DFT results

Calculations on YTi2Co9 (space group R-3m) with r2SCAN yield a ħω_p of 2.81 eV, an rms Fermi velocity ⟨v_F²⟩^(1/2) of 1.99 ×10⁵ m/s, a product of electrical resistivity ρ and carrier mean free path λ of 16.5 ×10⁻¹⁶ Ω m², a minimum unscreened plasma frequency of 2.75 eV, a ħω_p (max) of 2.94 eV and a resistivity × MFP along the best axis of 15.6 ×10⁻¹⁶ Ω m². Calculations on CaIn6Ga2 (space group C2/m) with r2SCAN yield a ħω_p of 5.90 eV, an rms Fermi velocity ⟨v_F²⟩^(1/2) of 9.34 ×10⁵ m/s, a product of electrical resistivity ρ and carrier mean free path λ of 14.3 ×10⁻¹⁶ Ω m², a minimum unscreened plasma frequency of 4.50 eV, a ħω_p (max) of 6.63 eV and a resistivity × MFP along the best axis of 11.8 ×10⁻¹⁶ Ω m². With r2SCAN, we obtain for CsKBiO3 (space group C2/c) a ħω_p of 1.17 eV, an rms Fermi velocity ⟨v_F²⟩^(1/2) of 2.53 ×10⁵ m/s, a product of electrical resistivity ρ and carrier mean free path λ of 98.2 ×10⁻¹⁶ Ω m², a minimum unscreened plasma frequency of 0.17 eV, a ħω_p (max) of 2.01 eV and a resistivity × MFP along the best axis of 33.6 ×10⁻¹⁶ Ω m². Calculations on Ba3Au3Zn8 (space group C2/m) with r2SCAN yield a ħω_p of 3.51 eV, an rms Fermi velocity ⟨v_F²⟩^(1/2) of 5.56 ×10⁵ m/s, a product of electrical resistivity ρ and carrier mean free path λ of 24.3 ×10⁻¹⁶ Ω m², a minimum unscreened plasma frequency of 2.17 eV, a ħω_p (max) of 4.56 eV and a resistivity × MFP along the best axis of 15.4 ×10⁻¹⁶ Ω m². With r2SCAN, we obtain for hexagonal MgZr$_4$C$_2$Bi (space group P$\bar{6}$m2) a ħω_p of 4.16 eV, an rms Fermi velocity ⟨v_F²⟩^(1/2) of 4.90 ×10⁵ m/s, a product of electrical resistivity ρ and carrier mean free path λ of 15.8 ×10⁻¹⁶ Ω m², a minimum unscreened plasma frequency of 1.67 eV, a ħω_p (max) of 4.95 eV and a resistivity × MFP along the best axis of 11.5 ×10⁻¹⁶ Ω m². With r2SCAN, we obtain for MnFe3B4 (space group Pmm2) a ħω_p of 4.58 eV, an rms Fermi velocity ⟨v_F²⟩^(1/2) of 3.95 ×10⁵ m/s, a product of electrical resistivity ρ and carrier mean free path λ of 10.5 ×10⁻¹⁶ Ω m², a minimum unscreened plasma frequency of 3.91 eV, a ħω_p (max) of 5.20 eV and a resistivity × MFP along the best axis of 7.87 ×10⁻¹⁶ Ω m². With r2SCAN, we obtain for monoclinic Ga$_3$RhZr$_2$ (space group Cm) a ħω_p of 3.22 eV, an rms Fermi velocity ⟨v_F²⟩^(1/2) of 3.45 ×10⁵ m/s, a product of electrical resistivity ρ and carrier mean free path λ of 17.8 ×10⁻¹⁶ Ω m², a minimum unscreened plasma frequency of 2.82 eV, a ħω_p (max) of 3.76 eV and a resistivity × MFP along the best axis of 13.5 ×10⁻¹⁶ Ω m². With r2SCAN, we obtain for Ca4PtSn3 (space group Pmm2) a ħω_p of 3.07 eV, an rms Fermi velocity ⟨v_F²⟩^(1/2) of 4.30 ×10⁵ m/s, a product of electrical resistivity ρ and carrier mean free path λ of 25.2 ×10⁻¹⁶ Ω m², a minimum unscreened plasma frequency of 1.49 eV, a ħω_p (max) of 4.14 eV and a resistivity × MFP along the best axis of 15.2 ×10⁻¹⁶ Ω m². Calculations on tetragonal PtPd$_2$Ca$_3$ (space group P4/mmm) with r2SCAN yield a ħω_p of 3.96 eV, an rms Fermi velocity ⟨v_F²⟩^(1/2) of 6.88 ×10⁵ m/s, a product of electrical resistivity ρ and carrier mean free path λ of 23.4 ×10⁻¹⁶ Ω m², a minimum unscreened plasma frequency of 3.66 eV, a ħω_p (max) of 4.51 eV and a resistivity × MFP along the best axis of 20.4 ×10⁻¹⁶ Ω m². Calculations on monoclinic GaNi$_2$As (space group P2$_1$/c) with r2SCAN yield a ħω_p of 3.89 eV, an rms Fermi velocity ⟨v_F²⟩^(1/2) of 5.04 ×10⁵ m/s, a product of electrical resistivity ρ and carrier mean free path λ of 17.0 ×10⁻¹⁶ Ω m², a minimum unscreened plasma frequency of 3.55 eV, a ħω_p (max) of 4.19 eV and a resistivity × MFP along the best axis of 14.5 ×10⁻¹⁶ Ω m². With r2SCAN, we obtain for orthorhombic Ni$_6$NbSc (space group Pmm2) a ħω_p of 3.16 eV, an rms Fermi velocity ⟨v_F²⟩^(1/2) of 3.15 ×10⁵ m/s, a product of electrical resistivity ρ and carrier mean free path λ of 17.0 ×10⁻¹⁶ Ω m², a minimum unscreened plasma frequency of 2.97 eV, a ħω_p (max) of 3.32 eV and a resistivity × MFP along the best axis of 15.0 ×10⁻¹⁶ Ω m². With r2SCAN, we obtain for tetragonal Ga$_2$AuNi$_2$ (space group P4/mbm) a ħω_p of 5.16 eV, an rms Fermi velocity ⟨v_F²⟩^(1/2) of 5.86 ×10⁵ m/s, a product of electrical resistivity ρ and carrier mean free path λ of 12.3 ×10⁻¹⁶ Ω m², a minimum unscreened plasma frequency of 4.85 eV, a ħω_p (max) of 5.72 eV and a resistivity × MFP along the best axis of 7.99 ×10⁻¹⁶ Ω m².